Calculated properties

| Formula | Method | Remark | Work of separation [J/m²] |
|---|---|---|---|
| Fm-3m VH2(111) on F-43m AlSb(111)B | r2SCAN+rVV10 | this method failed a lab check: work of separation | 0.950 |
| P42/mnm IrO2(101) on Pmc21 AlInN2(110) [wurtzite (10-10)] | r2SCAN+rVV10 | this method failed a lab check: work of separation | 1.63 |